## OH-terminated amorphous SiO2 (4.1 OH nm⁻²), reaction O-H* + Ru(EtCp)2 → O-Ru(EtCp)* + EtCpH (Ru(EtCp)2 = bis(ethylcyclopentadienyl)ruthenium) at a full inhibitor layer of (dimethylamino)trimethylsilane (bound by SiMe3(NMe2) + H* → SiC3H9* + C2H7N; 2.8 per nm²), less one molecule per cell,, 1.45 nm² cell, gas at 10 Pa
transition-state theory on rev-vdW-DF2//r²SCAN+rVV10 results
remark: not checked against measurements; one patch of a glass that a learned potential made; the slab has a lower form; with estimated vibrations
log10 of the net rate per site in s⁻¹, ignoring competing reactions (150 °C): -26.2
log10 of the net rate per site in s⁻¹, ignoring competing reactions (250 °C): -21.9
log10 of the net rate per site in s⁻¹, ignoring competing reactions (350 °C): -18.9

## a-Si3N4 with 4.3 NH2/nm² and 4.3 NH/nm², reaction N-H* + Mo(MeCp)(CO)2(NO) → N-Mo(CO)2(NO)* + MeCpH (Mo(MeCp)(CO)2(NO) = dicarbonyl(methylcyclopentadienyl)(nitrosyl)molybdenum) at a full inhibitor layer of acetic acid (bound by AcOH + NH2* → C2H3O2* + NH3; 4.3 per nm²), less one molecule per cell,, 1.16 nm² cell, gas at 10 Pa
transition-state theory on HSE06-D3(BJ)//r²SCAN+rVV10 results
remark: not checked against measurements; its edge-sharing tetrahedra may be unusually reactive; one patch of a glass that a learned potential made; the slab has a lower form; with estimated vibrations
log10 of the net rate per site in s⁻¹, ignoring competing reactions (150 °C): -21.4
log10 of the net rate per site in s⁻¹, ignoring competing reactions (250 °C): -17.8
log10 of the net rate per site in s⁻¹, ignoring competing reactions (350 °C): -15.3

## OH-terminated amorphous HfO2 (6.7 OH nm⁻²), reaction O-H* + Hf(MeCp)2Me2 → O-Hf(MeCp)Me2* + MeCpH (Hf(MeCp)2Me2 = dimethylbis(methylcyclopentadienyl)hafnium) at a full inhibitor layer of butanethiol (bound by BuSH + OH* → C4H9S* + H2O; 3.3 per nm²), 1.19 nm² cell, gas at 10 Pa
transition-state theory on HSE06-D3(BJ)//r²SCAN+rVV10 results
remark: not checked against measurements; a higher saddle may lie on the way; a surface atom is drawn up, over an unknown barrier; an unconfirmed saddle; one patch of a glass that a learned potential made; the separated products may be too high; with estimated vibrations
log10 of the net rate per site in s⁻¹, ignoring competing reactions (150 °C): -29.4
log10 of the net rate per site in s⁻¹, ignoring competing reactions (250 °C): -24.3
log10 of the net rate per site in s⁻¹, ignoring competing reactions (350 °C): -20.8

## OH-terminated amorphous Al2O3 (7.2 OH nm⁻²), reaction O-H* + MoCl5 → O-MoCl4* + HCl at a full inhibitor layer of benzenethiol (bound by PhSH + OH* → C6H5S* + H2O; 2.7 per nm²), 1.11 nm² cell, gas at 10 Pa
transition-state theory on r²SCAN+rVV10 results
remark: not checked against measurements; from a constrained structure, not a true saddle; one patch of a glass that a learned potential made; the separated products may be too high; the slab has a lower form; with estimated vibrations
log10 of the net rate per site in s⁻¹, ignoring competing reactions (250 °C): -2.3
log10 of the net rate per site in s⁻¹, ignoring competing reactions (400 °C): -2.1
log10 of the net rate per site in s⁻¹, ignoring competing reactions (550 °C): -2.2

## clean (110) facet of W, reaction HfCp(NMe2)3 → Hf(C5H5)(NMe2)2* + NMe2* (HfCp(NMe2)3 = (cyclopentadienyl)tris(dimethylamido)hafnium) at a full inhibitor layer of HCOOH (bound by HCOOH → CHO2* + ½ H2; 7.4 per nm²), 1.48 nm² cell, gas at 10 Pa
transition-state theory on rev-vdW-DF2//r²SCAN+rVV10 results
remark: not checked against measurements; from a constrained structure, not a true saddle; the final products' energy is unknown; the inhibitors move aside, over an unknown barrier; with estimated vibrations
log10 of the net rate per site in s⁻¹, ignoring competing reactions (150 °C): -55.8
log10 of the net rate per site in s⁻¹, ignoring competing reactions (250 °C): -46.5
log10 of the net rate per site in s⁻¹, ignoring competing reactions (350 °C): -40.1

## bare Ru(0001), reaction Ru(PhEt)(Et-chd) → Ru(PhEt)* + Et-chd* (Ru(PhEt)(Et-chd) = (1-ethyl-1,4-cyclohexadiene)(ethylbenzene)ruthenium) at a full inhibitor layer of acetic acid (bound by AcOH → C2H3O2* + ½ H2; 7.6 per nm²), 1.57 nm² cell, gas at 10 Pa
transition-state theory on rev-vdW-DF2//r²SCAN+rVV10 results
remark: not checked against measurements; a structure isn't fully relaxed; a surface atom is drawn up, over an unknown barrier; from a constrained structure, not a true saddle; its electronic state is in doubt; the final products' energy is unknown; with estimated vibrations
log10 of the net rate per site in s⁻¹, ignoring competing reactions (150 °C): -71.9
log10 of the net rate per site in s⁻¹, ignoring competing reactions (250 °C): -58.3
log10 of the net rate per site in s⁻¹, ignoring competing reactions (350 °C): -48.9